Simulation summary

ScTe [P63/mmc], at 1.5 GPa by r²SCAN => change in volume -2.098 %
YNi2In4 [I4/mmm, No. 139] by SevenNet-l3i5 (machine-learned potential) => elastic constant C11 73.97 GPa, elastic constant C12 97.11 GPa, elastic constant C13 57.04 GPa, elastic constant C33 159.1 GPa, elastic constant C44 14.75 GPa
SrCdNBr [R-3m] by PET-MAD-S 1.6+D3(BJ) (machine-learned potential) => elastic constant C44 19.34 GPa, Poisson's ratio (Hill average) 0.310, longitudinal speed of sound in a polycrystal 4.180 km/s, transverse speed of sound in a polycrystal 2.195 km/s, elastic Debye temperature 266.0 K
Hf2TaNbN4 [P3m1, No. 156] by r²SCAN => formation energy -1.5 eV per atom
half-Heusler ZrCoSb by PBEsol => volume 18 Å³ per atom
BaMg2P2 [Fddd, No. 70] by r²SCAN => energy relative to the I4/mmm structure 24.85 meV/atom
stannite BeCu2SnSe4 by r²SCAN => density 5.508 g/cm³, mean distance to the nearest neighbour 2.340 Å, lattice constant a 5.524 Å, lattice constant c 11.28 Å, mean distance from the Sn site to its 4 nearest neighbours 2.591 Å
La2H2Te2SeS [Pm, No. 6] by MACE-MPA-0 (machine-learned potential) => shear modulus (Hill average) 13.04 GPa, Young's modulus (Hill average) 32.96 GPa, highest zone-centre vibration of the computed cell 2175 cm⁻¹, Poisson's ratio (Hill average) 0.264, longitudinal speed of sound in a polycrystal 2.899 km/s, transverse speed of sound in a polycrystal 1.643 km/s
ZrGeO4 [I41/amd, No. 141] by PBEsol => elastic Debye temperature 582.7 K
MgGa [P-6m2, No. 187] by PBEsol => density of states within about 0.2 eV of the Fermi level 0.367 states/eV per atom, mean Fermi velocity 12.27 10⁵ m/s, shear modulus (Hill average) 16.11 GPa, Young's modulus (Hill average) 43.65 GPa, elastic constant C11 63.55 GPa, elastic constant C12 37.48 GPa
TiOsCoGa [F-43m, No. 216] by HSE06 (remark: doubtful) => computed smallest direct gap 0.689 eV
Cs3AgAuCl2Br3 [I4mm, No. 107] by HSE06 => computed band gap 2.6 eV
HfZrMoN2 [R3m] by PBEsol => volume 13 Å³ per atom
MgSnZn2O4 [Pmm2, No. 25] by r²SCAN-L => mean electron effective mass 0.59 electron masses
LuTaN2 [P63/mmc, No. 194] by HSE06 => elastic constant C44 202.2 GPa, Poisson's ratio (Hill average) 0.208, longitudinal speed of sound in a polycrystal 6.296 km/s, transverse speed of sound in a polycrystal 3.822 km/s, elastic Debye temperature 556.6 K
BaMg2Zn2 [Cmmm, No. 65] by r²SCAN => lowest optical phonon at the zone centre (negative if imaginary) 55.35 cm⁻¹
Mo2GeSi3 [Amm2, No. 38] by RPA@r²SCAN => formation energy -0.3 eV per atom
Ti2FeIr2PdAl2 [P-4m2, No. 115], (001)-plane biaxial strain: -1% by HSE12s => net magnetic moment 0.3 μB per atom
ScAgSn [F-43m, No. 216] by LDA (remark: doubtful: it includes the strain energy of another functional's geometry) => formation energy -0.5 eV per atom
SnSi3 [Pmmn, No. 59] by HSEsol => volume 23 Å³ per atom
Ag2ZnSiO4 [Pc, No. 7], +3% (001) biaxial strain, out-of-plane dimension fixed by r²SCAN+SOC => computed band gap 1.0 eV
monoclinic HfO2 by GW (G0W0@HSE06) => computed band gap 6.2 eV [expt.: band gap 5.7 eV (monoclinic)]
InGa2AlP4 [P-42m, No. 111], +1% (001) biaxial strain, out-of-plane dimension fixed by MS2 => energy relative to the unstrained cell 2.383 meV/atom, mean in-plane stress, positive in tension 1.832 GPa
Ti4PAsBiSb [P2/m, No. 10], (001)-plane biaxial strain: +1.5% by HISS+SOC => volume 19 Å³ per atom